Simulation summary

EAM (force field) predicts that 4H-Ag (remark: without LO-TO splitting) has a top optical phonon of 171 cm-1. r²SCAN predicts that tetragonal BeCdSi2P4 (I-4) has a density of 3.311 g/cm³, a mean distance to the nearest neighbour of 2.270 Å, a lattice constant a of 5.375 Å, a lattice constant c of 10.47 Å and a mean distance from the Cd site to its 4 nearest neighbours of 2.499 Å. PBEsol predicts that Ir2NiSi6 (P-3m1) has a density of states within about 0.2 eV of the Fermi level of 0.239 states/eV per atom. r²SCAN predicts that VPbO2 (R-3m) has a net moment of 0.5 μB/atom. TASK predicts that orthorhombic Mg2CdSe2Te (Cmc2_1) has a calculated band gap of 3.7 eV. DD-RSH-CAM gives BI3 (P63/m) (at 2 GPa) a calculated smallest direct gap of 4.337 eV. HSE06 gives Rb4MgP2 (R-3m) a bulk modulus of 15 GPa. WC gives trigonal SrSnF6 (P312) (strained +3.6% in shear between [11-20] and [1-100]) an energy relative to the unstrained cell of 0.405 meV/atom and a shear stress of 0.213 GPa. PBEsol predicts that CsZnSb (P63/mmc) (remark: doubtful) has a mean electron mass of 0.05 m_e. r²SCAN predicts that GaAl4As5 (Imm2) has a lattice constant a of 4.017 Å, a lattice constant b of 20.07 Å, a lattice constant c of 5.672 Å, a density of 4.011 g/cm³ and a mean distance to the nearest neighbour of 2.457 Å. HSE06 predicts that In3GaP3As (Cm) (-2.4% biaxial strain in the (001) plane) (remark: without LO-TO splitting) has a top optical phonon of 372 cm-1. PBEsol gives orthorhombic Sc3P2Se (Immm) a bulk modulus of 100 GPa.